Calculated properties

GeSi9 in No. 8, neutral Si vacancy (site 5 of 9), 30-atom cell, Si-rich by AM05 (remark: doubtful: it includes the strain energy of another functional's geometry) → formation enthalpy 3.47 eV
Ta5NbN3 in Cm, neutral Ta interstitial, 27-atom cell by r2SCAN → electronic density of states near the Fermi level (within about 0.4 eV) 0.397 states/eV per atom
WC-type NbN, under +1.5% of biaxial strain in the (0001) plane by PBE → length of lattice vector a 2.999 Å, unit-cell parameter c 2.869 Å [expt.: unstrained NbN (WC type, P-6m2): a = 2.95, c = 2.772 Å (N-deficient, NbN0.80-NbN0.90)]
WMoO6 in No. 38, 2D slab, 1 layer by MS2 (remark: doubtful) → electron affinity (EA) 8.65 eV
InAl3O6 in No. 146 by r2SCAN → V/N 9.4 Å³/atom
AgReO4 in No. 88, neutral Ag vacancy, 24-atom cell by PBEsol → total magnetic moment per cell 0.999 μB, maximum site-projected spin moment 0.203 μB
PdNi in R-3m, In substituting for Pd, 25% In by PBEsol → electronic density of states near the Fermi level (within about 0.4 eV) 1.235 states/eV per atom, spin polarization around the Fermi energy -40.16 %, maximum site-projected spin moment 0.471 μB
Cd2SSe in No. 8 by PBEsol0 → theoretical electronic band gap 1.92 eV
Cs4IrPtF12 in No. 164, neutral Cs vacancy (site 2 of 2), 36-atom cell, from the pure elements by MACE-MPA-0 (machine-learned potential) → formation enthalpy 4.44 eV
RuO2(001) slab in No. 136, 4.6 Å film by PBE → WF 4.46 eV [expt.: RuO2 (tetragonal, P42/mnm): work function 5.2 eV]
Ga2Al3As5 in Cm, (11-20) surface, 8.0 Å film by HSE06 → theoretical Eg^dir 2.185 eV
K in Im-3m, (111) surface, 21.2 Å film by revPBE → theoretical electronic band gap 0.00 eV [expt.: bulk K (bcc, Im-3m): band gap 0 eV (a metal, no gap)]
Mg2SSe(11-20) slab in No. 160, 10.3 Å film by PBEsol+D3(BJ) (remark: doubtful: it includes the strain energy of another functional's geometry) → surface energy 0.78 J/m²
Pd(001) slab, 13.8 Å film by PBE → WF 5.10 eV [expt.: Pd (fcc, Fm-3m): work function 5.12 eV]
NbWGe2Si2(010) slab in No. 8, 9.8 Å film by rev-vdW-DF2 → WF 4.70 eV
Sc2InAlO6 in No. 146, Sn at the Al position, 1 in 4 by PBEsol → theoretical largest eigenvalue gap in the neighborhood of the Fermi level 3.241 eV, theoretical energy separation between the highest filled and lowest empty states 0.000 eV
In2Al2P3Sb in No. 6, Ge at the P position (site 2 of 3), 1 in 12 by PET-OMat-S (machine-learned potential) → energy of substitution 1.36 eV
CdSnS2 in R3m, sheet, 3 layers by r2SCAN+D3(BJ) → theoretical electronic band gap 0.00 eV
ZnSnAsP in Cc, (010) surface, 12.2 Å film by r2SCAN → electron affinity (EA) 4.45 eV
InGa2Sb3(010) slab in No. 44, 13.5 Å film by PBE+D3(BJ) → electron affinity (EA) 3.98 eV
Ga2InPAs2(100) slab in No. 119, 8.1 Å film by PBEsol → electron affinity (EA) 4.09 eV
ZrSiC2 in R3m by SevenNet-0 (machine-learned potential) (remark: doubtful: the cell is unstable against strain in DFT) → elastic stiffness constant C44 35.31 GPa, Poisson's ratio (Voigt–Reuss–Hill average) 0.356, longitudinal acoustic velocity (polycrystalline average) 7.486 km/s, polycrystalline shear wave velocity 3.536 km/s, Debye temperature from elastic wave velocities 499.3 K
LaPd2Ge2(100) slab in No. 139, 8.8 Å film by PBEsol+SOC → electronic density of states near the Fermi level (within about 0.2 eV) 0.642 states/eV per atom
In3Ga2P3As2(11-20) slab in No. 160, 6.1 Å film by r2SCAN+D3(BJ) → ionization energy 5.33 eV